Simulation summary

SnEt3(NEt2), 300 °C by B3LYP-D3(BJ) saddle energies with OrbMol vibrations in transition-state theory -> log₁₀ S (selectivity for oxide) 7.90
tris(methylthio)borane at 100 °C by B3LYP-D3(BJ) energies with OrbMol vibrations in transition-state theory -> log₁₀ S (selectivity for oxide) -0.43
Ti(NHMe)4, 150 °C by B3LYP-D3(BJ) energies with OrbMol vibrations in transition-state theory -> log₁₀ S (selectivity for oxide) 6.19
SiH3(NCC(F)(F)F), 200 °C by B3LYP-D3(BJ) energies with OrbMol vibrations in transition-state theory -> log₁₀ S (selectivity for oxide) 4.09
trimethylsilyl compound Me3Si–N(CC(F)(F)F)CC(F)(F)F at 220 °C by B3LYP-D3(BJ) energies with OrbMol vibrations in transition-state theory -> log₁₀ S (selectivity for oxide) 6.42
BCl3, 250 °C by B3LYP-D3(BJ) saddle energies with OrbMol vibrations in transition-state theory -> log₁₀ S (selectivity for oxide) -3.89
N,N-dimethyltrimethylsilylamine at a temperature of 200 °C by B3LYP-D3(BJ) energies with OrbMol vibrations in transition-state theory -> log₁₀ S (selectivity for oxide) 9.29
(azetidin-1-yl)(isopropylamino)(methyl)silane at 230 °C by B3LYP-D3(BJ) energies with OrbMol vibrations in transition-state theory -> log₁₀ S (selectivity for oxide) 9.68
SiHCl2(NCCCC) (temp. 150°C) by B3LYP-D3(BJ) energies with OrbMol vibrations in transition-state theory -> log₁₀ S (selectivity for oxide) -4.06
GeH3(NCCCC), 150 °C by B3LYP-D3(BJ) energies with OrbMol vibrations in transition-state theory -> log₁₀ S (selectivity for oxide) 9.32
Me3GeNMe2 at 100 °C by B3LYP-D3(BJ) energies with OrbMol vibrations in transition-state theory -> log₁₀ S (selectivity for oxide) 12.2
SiMeEt(NCC(F)(F)F)2, 150 °C by B3LYP-D3(BJ) energies with OrbMol vibrations in transition-state theory -> log₁₀ S (selectivity for oxide) 9.20